DFT results

Crystal	Case	Method	Remark	Result
InGaZnO4 (amorphous, low density, 4.75 g/cm³)	Zn atom (bonded to 4 O at 1.93 to 2.02 Å), defect-free quenched configuration #3	DFT-r2SCAN	such values missed their lab check; a learned potential made the glass	⁶⁷Zn NMR quadrupolar coupling parameter C_Q -16.1 MHz; quadrupole asymmetry parameter η 0.89
In-Zn-O in the amorphous phase (In:Zn at. ratio 1:3)	Zn atom (bonded to 4 O at 1.87 to 2.28 Å), defect-free quenched configuration #4	DFT-r2SCAN	such values missed their lab check; a learned potential made the glass	⁶⁷Zn NMR quadrupolar coupling parameter C_Q 40.9 MHz; quadrupole asymmetry parameter η 0.43
a-InGaZnO (In:Ga:Zn = 1:1:4)	Zn atom (bonded to 4 O; 2.49 Å from the defect) at interstitial H (charge +1; as a hydroxyl; nearest metals Zn at 2.5 Å, Zn at 2.5 Å, Zn at 2.6 Å, Zn at 2.7 Å and Ga at 3.2 Å)	LAK on r2SCAN geometries	such values missed their lab check; a learned potential made the glass; the sign means little, as η is near 1	⁶⁷Zn NMR quadrupolar coupling parameter C_Q -16.4 MHz
amorphous In-Ga-Zn oxide (In:Ga:Zn = 1:1:2)	Zn atom (bonded to 4 O and 1 H; to 4 O without the defect; 1.95 Å from the defect) at an O vacancy holding one H (charge -1; as H on metal; the missing O was bonded to 2 Ga and 1 Zn; nearest metals Ga at 1.6 Å, Zn at 2.0 Å, In at 3.0 Å, Zn at 3.2 Å and Zn at 3.4 Å)	HSE06 on r2SCAN geometries	such values missed their lab check; a learned potential made the glass; it may ionize in a larger cell; metals trap two of the electrons, and in HSE06 such forms are almost never as stable as charge +1; includes a lasting rearrangement of the glass	⁶⁷Zn NMR quadrupolar coupling parameter C_Q -21.0 MHz
a-InGaZnO (In:Ga:Zn = 1:3:6)	Zn atom (bonded to 4 O at 1.93 to 2.00 Å), defect-free quenched configuration #4	HSE06 on r2SCAN geometries	such values missed their lab check; a learned potential made the glass	⁶⁷Zn NMR quadrupolar coupling parameter C_Q 8.7 MHz
amorphous Ga-Zn oxide (Ga:Zn = 1:5)	Zn atom (bonded to 3 O and 1 H; to 4 O without the defect; 1.74 Å from the defect) at an O vacancy holding one H (charge +1; as H on metal; the missing O was bonded to 2 Ga and 1 Zn; nearest metals Ga at 1.7 Å, Zn at 1.8 Å, Ga at 3.0 Å, Zn at 3.5 Å and Zn at 3.5 Å)	HSE06 on r2SCAN geometries	such values missed their lab check; a learned potential made the glass; includes a lasting rearrangement of the glass	⁶⁷Zn NMR quadrupolar coupling parameter C_Q 23.4 MHz